Computed values

Calculations on gaseous WOCl3(OMe2) (name: trichloro(dimethyl ether)oxotungsten) with ωB97M-V//ωB97X-D3(BJ) (remark: not checked against measurements; a ground state's spin is unsure) yield an adiabatic electron affinity (EA_a) of 1.77 eV. Calculations on gaseous HfCp2Me2 (name: bis(cyclopentadienyl)dimethylhafnium) with PBE0-D3(BJ)//ωB97X-D3(BJ) (remark: not checked against measurements; more diffuse functions might bind the anion more; the ion is at best metastable) yield an adiabatic electron affinity (EA_a) of -0.06 eV and an anion vertical electron detachment energy (VEDE) of 0.21 eV. With ωB97M-V//ωB97X-D3(BJ), we obtain for gaseous GaH2(NiPr2) (name: (diisopropylamido)dihydridogallium) (remark: not checked against measurements; the ion is at best metastable) an adiabatic electron affinity (EA_a) of -0.04 eV and an anion vertical electron detachment energy (VEDE) of 0.72 eV. With CCSD(T)//ωB97X-D3(BJ), we obtain for gaseous ZnMe(OiPr) (name: isopropoxo(methyl)zinc) (remark: not checked against measurements; the ion is at best metastable) an adiabatic electron affinity (EA_a) of -0.20 eV and an anion vertical electron detachment energy (VEDE) of 0.93 eV. Calculations on gaseous MgMe(NH2) (name: amido(methyl)magnesium) with PBE0-D3(BJ)//ωB97X-D3(BJ) (remark: not checked against measurements; the ion is at best metastable) yield an adiabatic electron affinity (EA_a) of 0.21 eV and an anion vertical electron detachment energy (VEDE) of 0.65 eV. With r²SCAN-D4//ωB97X-D3(BJ), we obtain for gaseous WOI (name: iodooxotungsten) (remark: not checked against measurements; a ground state's spin is unsure) an adiabatic electron affinity (EA_a) of 1.56 eV. Calculations on gaseous GeH2(PMe3) (name: dihydrido(trimethylphosphine)germanium) with PBE0-D3(BJ)//ωB97X-D3(BJ) (remark: not checked against measurements; the ion is at best metastable; a dipole-bound anion wouldn't show in this basis) yield an adiabatic electron affinity (optimised anion fragmented but still loosely held together) of -0.21 eV. With ωB97M-V//ωB97X-D3(BJ), we obtain for gaseous ZrI3 (name: zirconium triiodide) (remark: not checked against measurements; a ground state's spin is unsure) an adiabatic electron affinity (EA_a) of 1.91 eV. Calculations on gaseous V(NH2)2 (name: diamidovanadium) with PBE0-D3(BJ)//ωB97X-D3(BJ) (remark: not checked against measurements; a ground state's spin is unsure; the ion may have a lower form) yield an adiabatic electron affinity (EA_a) of 0.34 eV and an anion vertical electron detachment energy (VEDE) of 0.76 eV. Calculations on gaseous Zn(NC4H8) (name: (pyrrolidino)zinc) with ωB97M-V//ωB97X-D3(BJ) (remark: not checked against measurements) yield an adiabatic electron affinity (EA_a) of 1.43 eV. Calculations on gaseous WSCl (name: chlorosulfidotungsten) with r²SCAN-D4//ωB97X-D3(BJ) (remark: not checked against measurements; a ground state's spin is unsure) yield an adiabatic electron affinity (EA_a) of 1.68 eV and an anion vertical electron detachment energy (VEDE) of 1.76 eV. With PBE0-D3(BJ)//ωB97X-D3(BJ), we obtain for gaseous ZrCp2Cl (name: chlorobis(cyclopentadienyl)zirconium) (remark: not checked against measurements; a ground state's spin is unsure) an adiabatic electron affinity (EA_a) of 0.45 eV and an anion vertical electron detachment energy (VEDE) of 0.54 eV. Calculations on gaseous SnCl(OH2) (name: aquachlorotin) with ωB97M-V//ωB97X-D3(BJ) (remark: not checked against measurements) yield an adiabatic electron affinity (optimised anion fragmented but still loosely held together) of 1.30 eV. With r²SCAN-D4//ωB97X-D3(BJ), we obtain for gaseous Rh(Me-amd)(cod) (name: (1,5-cyclooctadiene)(N,N'-dimethylacetamidinato)rhodium) (remark: not checked against measurements; the ion is at best metastable) an adiabatic electron affinity (EA_a) of -0.24 eV and an anion vertical electron detachment energy (VEDE) of 0.59 eV. With CCSD(T)//ωB97X-D3(BJ), we obtain for gaseous SiClBr3 (name: tribromochlorosilane) (remark: not checked against measurements) an adiabatic electron affinity (EA_a) of 1.07 eV and an anion vertical electron detachment energy (VEDE) of 2.78 eV. Calculations on gaseous PHF2 (name: difluorophosphine) with B2GP-PLYP-D3(BJ)//ωB97X-D3(BJ) (remark: not checked against measurements; the ion is at best metastable) yield an adiabatic electron affinity (EA_a) of 0.02 eV and an anion vertical electron detachment energy (VEDE) of 2.61 eV. Calculations on gaseous ZnH(SiMe3) (name: hydrido(trimethylsilyl)zinc) with B2GP-PLYP-D3(BJ)//ωB97X-D3(BJ) (remark: not checked against measurements; the ion is at best metastable) yield an adiabatic electron affinity (EA_a) of -0.20 eV and an anion vertical electron detachment energy (VEDE) of 0.31 eV. Calculations on gaseous AlHEt2 (name: diethylhydridoaluminium) with CCSD(T)//ωB97X-D3(BJ) (remark: not checked against measurements; the ion is at best metastable) yield an adiabatic electron affinity (EA_a) of 0.15 eV and an anion vertical electron detachment energy (VEDE) of 0.82 eV. Calculations on gaseous SiH2ClBr (name: bromochlorosilane) with CCSD(T)//ωB97X-D3(BJ) (remark: not checked against measurements) yield an adiabatic electron affinity (EA_a) of 0.45 eV and an anion vertical electron detachment energy (VEDE) of 2.52 eV. With B2GP-PLYP-D3(BJ)//ωB97X-D3(BJ), we obtain for gaseous GeH3(SiH3) (name: (silyl)germane) (remark: not checked against measurements; the ion is at best metastable) an adiabatic electron affinity (EA_a) of -0.52 eV and an anion vertical electron detachment energy (VEDE) of 0.83 eV. Calculations on gaseous Mo(NtBu)2H (name: bis(tert-butylimido)hydridomolybdenum) with ωB97M-V//ωB97X-D3(BJ) (remark: not checked against measurements; a ground state's spin is unsure) yield an adiabatic electron affinity (EA_a) of 1.40 eV and an anion vertical electron detachment energy (VEDE) of 1.93 eV. With B2GP-PLYP-D3(BJ)//ωB97X-D3(BJ), we obtain for gaseous Ni(allyl)2 (name: bis(allyl)nickel) (remark: not checked against measurements) an adiabatic electron affinity (EA_a) of -0.43 eV and an anion vertical electron detachment energy (VEDE) of 0.95 eV. Calculations on gaseous SiMe(OMe) (name: methoxo(methyl)silicon) with ωB97M-V//ωB97X-D3(BJ) (remark: not checked against measurements; more diffuse functions might bind the anion more; the ion is at best metastable) yield an adiabatic electron affinity (EA_a) of -0.01 eV and an anion vertical electron detachment energy (VEDE) of 0.14 eV. Calculations on gaseous CHF2CHF2 (name: 1,1,2,2-tetrafluoroethane) with ωB97M-V//ωB97X-D3(BJ) (remark: not checked against measurements; the ion is at best metastable) yield an adiabatic electron affinity (optimised anion fragmented but still loosely held together) of -0.51 eV and an anion vertical detachment energy (anion consists of loosely bound fragments) of 4.33 eV. Calculations on gaseous SiMe(iBu) (name: isobutyl(methyl)silicon) with ωB97M-V//ωB97X-D3(BJ) (remark: not checked against measurements) yield an adiabatic electron affinity (EA_a) of 0.41 eV. With ωB97M-V//ωB97X-D3(BJ), we obtain for gaseous CF3CF2CO (remark: not checked against measurements) an adiabatic electron affinity (EA_a) of 1.78 eV. Calculations on gaseous (CH3)2CNHNH2 with ωB97M-V//ωB97X-D3(BJ) (remark: not checked against measurements) yield an adiabatic electron affinity (optimised anion fragmented but still loosely held together) of 1.48 eV. Calculations on gaseous Hf(OMe)3(NCMe) (name: (acetonitrile)trimethoxohafnium) with ωB97M-V//ωB97X-D3(BJ) (remark: not checked against measurements) yield an adiabatic electron affinity (EA_a) of 0.58 eV. With PBE0-D3(BJ)//ωB97X-D3(BJ), we obtain for gaseous InMe (name: methylindium) (remark: not checked against measurements; more diffuse functions might bind the anion more) an adiabatic electron affinity (EA_a) of 0.22 eV and an anion vertical electron detachment energy (VEDE) of 0.20 eV. With B2GP-PLYP-D3(BJ)//ωB97X-D3(BJ), we obtain for gaseous CH2FCl (name: chlorofluoromethane) (remark: not checked against measurements) an adiabatic electron affinity (optimised anion fragmented but still loosely held together) of 0.36 eV. With CCSD(T)//ωB97X-D3(BJ), we obtain for gaseous SbBr2 (name: antimony dibromide) (remark: not checked against measurements; a ground state's spin is unsure) an adiabatic electron affinity (EA_a) of 1.99 eV and an anion vertical electron detachment energy (VEDE) of 3.52 eV. Calculations on gaseous SnMe3(SMe) (name: (methanethiolato)trimethyltin) with r²SCAN-D4//ωB97X-D3(BJ) (remark: not checked against measurements; the ion is at best metastable) yield an adiabatic electron affinity (EA_a) of 0.05 eV and an anion vertical electron detachment energy (VEDE) of 1.33 eV.